DFT results

Experimentally, SnCsSe3 (P-1) has a density of 4.762 g/cm³ (triclinic, single crystal, X-ray density). r2SCAN+rVV10 gives SnCsSe3 (P-1) a density of 5.00 g/cc, an energy above the convex hull of competing phases of 39 meV atom⁻¹ and a crystal binding energy relative to isolated atoms of 3.25 eV per atom.
r²SCAN gives Sn23Rh36Ru (R3) a density of 10.20 g/cc, an energy above the convex hull of competing phases of 103 meV atom⁻¹, a crystal binding energy relative to isolated atoms of 4.92 eV per atom and a density of states at the Fermi energy of 0.34 per eV per atom.
In experiments on Cs (Im-3m), the cohesive energy is 18.8 kcal/mol, or 0.815 eV per atom (298 K). In experiments on Cs (bcc, Im-3m), the density is 1.873 g/cm³ (293 K). r2SCAN+rVV10 gives Cs (Im-3m) (no spin) a density of 1.88 g/cc, a crystal binding energy relative to isolated atoms of 0.78 eV per atom and a density of states at the Fermi energy of 1.203 per eV per atom.
In the lab, IrSbTe (P213) shows a density of 11.2 g/cm³ (pyrite type, 298 K, ordered, X-ray density). r²SCAN gives IrSbTe (P213) a density of 10.94 g/cc, an energy above the convex hull of competing phases of -89 meV atom⁻¹ and a crystal binding energy relative to isolated atoms of 4.46 eV per atom.
r2SCAN+rVV10 gives Ni5Nb2Te6 (P-1) a density of 7.81 g/cc, an energy above the convex hull of competing phases of 22 meV atom⁻¹, a crystal binding energy relative to isolated atoms of 4.45 eV per atom and a density of states at the Fermi energy of 0.47 per eV per atom.
r²SCAN gives HfLa6O12 (R-3) a density of 6.45 g/cc, an energy above the convex hull of competing phases of 96 meV atom⁻¹, a crystal binding energy relative to isolated atoms of 6.83 eV per atom and a density of states at the Fermi energy of 0.47 per eV per atom.
r²SCAN gives Ni6TaZr (Pmma) a density of 10.47 g/cc, an energy above the convex hull of competing phases of 9 meV atom⁻¹, a crystal binding energy relative to isolated atoms of 5.58 eV per atom and a density of states at the Fermi energy of 0.42 per eV per atom.
r²SCAN predicts that Ti2GeO6 (P-31m) has a density of 5.00 g/cc, an energy above the convex hull of competing phases of 135 meV atom⁻¹ and a crystal binding energy relative to isolated atoms of 6.05 eV per atom.
r²SCAN gives In2PtBa (Cmcm) a density of 8.61 g/cc, an energy above the convex hull of competing phases of -21 meV atom⁻¹, a crystal binding energy relative to isolated atoms of 3.91 eV per atom and a density of states at the Fermi energy of 0.41 per eV per atom.
In experiments on Cr2BeO4 (Pnma), the density is 4420 kg/m³. r²SCAN gives Cr2BeO4 (Pnma) a density of 4.65 g/cc, an energy above the convex hull of competing phases of -9 meV atom⁻¹ and a crystal binding energy relative to isolated atoms of 5.75 eV per atom.
r²SCAN gives TiSrTeO6 (P-31c) a density of 4.76 g/cc, an energy above the convex hull of competing phases of -39 meV atom⁻¹ and a crystal binding energy relative to isolated atoms of 5.32 eV per atom.
As measured, CaSiO3 (P-1) has a density of 2.92 g/cm³ (wollastonite (triclinic), 293 K). r²SCAN gives wollastonite-1A (CaSiO3) a density of 2.91 g/cc, an energy above the convex hull of competing phases of -28 meV atom⁻¹ and a crystal binding energy relative to isolated atoms of 6.33 eV per atom.
r²SCAN predicts that ZrIr2Si (Cmcm) has a density of 13.49 g/cc, an energy above the convex hull of competing phases of 35 meV atom⁻¹, a crystal binding energy relative to isolated atoms of 7.14 eV per atom and a density of states at the Fermi energy of 0.56 per eV per atom.
r²SCAN gives Al4V2Zr (I4/mmm) a density of 4.46 g/cc, a crystal binding energy relative to isolated atoms of 4.67 eV per atom and a density of states at the Fermi energy of 0.26 per eV per atom.
r²SCAN gives ordered AuIn0.5Ga0.5 (P21/m) a density of 12.31 g/cc, an energy above the convex hull of competing phases of 24 meV atom⁻¹, a crystal binding energy relative to isolated atoms of 3.25 eV per atom and a density of states at the Fermi energy of 0.28 per eV per atom.
r²SCAN predicts that Ga4Co8Fe3Sc (R-3m) has a density of 8.46 g/cc, an energy above the convex hull of competing phases of 35 meV atom⁻¹, a crystal binding energy relative to isolated atoms of 4.45 eV per atom and a density of states at the Fermi energy of 0.42 per eV per atom.
r2SCAN+U gives V3KO7 (Pmmn) a density of 3.14 g/cc and an energy above the convex hull of competing phases of 30 meV atom⁻¹.
r2SCAN+rVV10 predicts that NiZn3Cd12Te16 (Fmm2) has a density of 5.79 g/cc, an energy above the convex hull of competing phases of 32 meV atom⁻¹ and a crystal binding energy relative to isolated atoms of 2.53 eV per atom.
GGA-PBEsol predicts that In8Bi8NdSr7Ba8O48 (P1) has a density of 7.38 g/cc, an energy above the convex hull of competing phases of 8 meV atom⁻¹ and a density of states at the Fermi energy of 0.04 per eV per atom.
r²SCAN predicts that In2Rh3Hf2 (R-3m) has a density of 11.45 g/cc, an energy above the convex hull of competing phases of -2 meV atom⁻¹, a crystal binding energy relative to isolated atoms of 5.64 eV per atom and a density of states at the Fermi energy of 0.26 per eV per atom.
r2SCAN+U gives Ir8SnCu8Sr15O48 (P1) a density of 7.16 g/cc and an energy above the convex hull of competing phases of 35 meV atom⁻¹.
When BiAgS2 (matildite, P-3m1) is measured, the density is 6.9 g/cm³ (specific gravity of mineral). r2SCAN+D4 gives BiAgS2 (R-3m) a density of 7.22 g/cc and an energy above the convex hull of competing phases of 0 meV atom⁻¹.
r2SCAN+rVV10 predicts that SbAs3Te6 (Cm) has a density of 6.07 g/cc, an energy above the convex hull of competing phases of 12 meV atom⁻¹ and a crystal binding energy relative to isolated atoms of 2.73 eV per atom.
r²SCAN predicts that Ca8Mn3N8 (C2/m) has a density of 3.25 g/cc, an energy above the convex hull of competing phases of 39 meV atom⁻¹, a crystal binding energy relative to isolated atoms of 4.39 eV per atom and a density of states at the Fermi energy of 0.26 per eV per atom.
r2SCAN0 gives Ca24Mg7SnO32 (Fmmm) a density of 3.57 g/cc and an energy above the convex hull of competing phases of 119 meV atom⁻¹.
r²SCAN gives GaLa2P (Cmcm) a density of 5.48 g/cc, an energy above the convex hull of competing phases of 11 meV atom⁻¹, a crystal binding energy relative to isolated atoms of 4.77 eV per atom and a density of states at the Fermi energy of 0.55 per eV per atom.
r²SCAN predicts that Zn15TcO16 (Cm) has a density of 5.75 g/cc, an energy above the convex hull of competing phases of 91 meV atom⁻¹ and a crystal binding energy relative to isolated atoms of 3.83 eV per atom.
r²SCAN predicts that Fe5Ni4 (I4/mmm) has a density of 8.41 g/cc, an energy above the convex hull of competing phases of 43 meV atom⁻¹, a crystal binding energy relative to isolated atoms of 4.70 eV per atom and a density of states at the Fermi energy of 0.44 per eV per atom.
In experiments on Al2MgO4 (Fd-3m), the density is 3.578 g/cm³ (single crystal) and the cohesive energy is 6.101 eV per atom. r2SCAN+rVV10 predicts that normal spinel Al2MgO4 has a density of 3.59 g/cc, an energy above the convex hull of competing phases of -33 meV atom⁻¹ and a crystal binding energy relative to isolated atoms of 6.26 eV per atom.
r2SCANh gives Ga7Cu8YO16 (C2/m) (treated as non-magnetic) a density of 6.15 g/cc.
r²SCAN predicts that VAgN2 (I-42d) has a density of 6.03 g/cc, an energy above the convex hull of competing phases of 297 meV atom⁻¹ and a crystal binding energy relative to isolated atoms of 4.66 eV per atom.
r²SCAN predicts that Ba8AgZn7C8O24F16 (P-6) has a density of 5.04 g/cc, an energy above the convex hull of competing phases of 9 meV atom⁻¹ and a crystal binding energy relative to isolated atoms of 5.21 eV per atom.